Calculated properties

| Formula | Symmetry | Case | Method | Distance from the Al atom to its nearest neighbour, O (charge +2) [Å] | Displacement of the Al atom from the lattice site (charge +2) [Å] | Distance from the Al atom to its nearest neighbour, O (charge 0) [Å] | Displacement of the Al atom from the lattice site (charge 0) [Å] | Distance from the Al atom to its nearest neighbour, O (charge -1) [Å] | Displacement of the Al atom from the lattice site (charge -1) [Å] |
|---|---|---|---|---|---|---|---|---|---|
| cubic La2O3 | Ia-3 | Al on La's site, on the 24d site with 6 O neighbours at a mean 2.45 Å | r2SCAN | 1.80 | 0.62 | 1.86 | 0.30 | 1.82 | 0.73 |